First-principles data

The (10-10) surface of Co3Si2 (P-3m1) (9.7 Å film) was studied in DFT-PBEsol, where its DOS within ~0.2 eV of EF equals 0.763 states/eV per atom.